Simulation summary

Si dangling bond (backed by three O) with As in place of the Si near the interface of SiO2 on Si(001), 3.1 Å into the amorphous SiO2 from interface 1
functional: r2SCAN
remark: one site in one model; shallow levels aren't counted
stable charge across the gap of Si: 0.00 e